crystal  symmetry  theory  volume [Å³/atom]
orthorhombic Au4Ag3  Immm  PBEsol  16.8